First-principles data

According to DFT (r2SCAN), a Ge dangling bond (backed by two Si and one Ge) with added H near the interface of SiO2 on relaxed Si0.5Ge0.5(001) (1.4 Å into the Si0.5Ge0.5 from interface 1) (remark: one site in one model; a lower structure may be missing; the same calculation in HSE06 missed its lab check) has a binding energy (positive if bound) relative to interstitial H 8.6 Å into the Si0.5Ge0.5 (Fermi level at the VBM of Si0.5Ge0.5) of 2.02 eV, a binding energy (positive if bound) relative to interstitial H 8.6 Å into the Si0.5Ge0.5 (Fermi level at mid-gap of Si0.5Ge0.5) of 2.08 eV and a binding energy (positive if bound) relative to interstitial H 8.6 Å into the Si0.5Ge0.5 (Fermi level at the CBM of Si0.5Ge0.5) of 1.55 eV.